DFT results

Within r²SCAN, F bound to the N vacancy in Nb₂N (P3̄1m, trigonal) (energetically most favorable N site, F adjacent to 6 Nb) (remark: not checked against measurements) is found to have a vacancy trapping energy of interstitial fluorine neglecting zero-point energy (positive when trapping is favorable) of 0.97 eV and an interstitial F–vacancy binding energy including zero-point energy (positive = attractive) of 1.01 eV.
Within r2SCAN+rVV10 on rescaled r2SCAN geometries, F bound to the Ti vacancy in TiTaN₂ (I4₁/amd, tetragonal) (F adjacent to 6 N, 2 Ta, 1 Ti) (remark: not checked against measurements; the real crystal is probably full of vacancies, unlike this ideal one) is found to have a vacancy trapping energy of interstitial fluorine neglecting zero-point energy (positive when trapping is favorable) of 1.66 eV and an energy released when the vacancy captures an interstitial F atom (positive if exothermic, with r²SCAN zero-point correction) of 1.66 eV.